Calculated properties

* amorphous InGaZnO₄, O atom (neighbours Ga at 1.82 Å (which has 3 O), Ga at 1.83 Å (4 O), In at 2.17 Å (6 O); 2.75 Å from the defect) at an O vacancy (charge +1; the missing O was bonded to 1 Ga and 3 Zn; nearest metals Ga at 1.6 Å, Zn at 2.0 Å, Zn at 2.7 Å, Zn at 2.8 Å and Ga at 3.6 Å): HSE06 on r²SCAN geometries (remark: not checked against measurements; a learned potential made the glass; this form is never the stable one in HSE06) A_iso(¹⁷O) -27.3 MHz, principal ¹⁷O hyperfine coupling constant of smallest magnitude -16.0 MHz, intermediate-magnitude principal value of the ¹⁷O hyperfine tensor -16.6 MHz, largest-magnitude ¹⁷O A-tensor principal component -49.3 MHz